Simulation summary

crystal, symmetry, case, functional, result, measured
MgTi2O5, Cmcm, on the lattice of MgHf2O5, r2SCAN, calculated minimum direct energy gap 2.931 eV, "unstrained MgTi2O5 (pseudobrookite, Cmcm): band gap = 3.4 eV"
VTaP2, P-3m1, -, HSEsol, calculated VBM–CBM gap 0.0 eV, -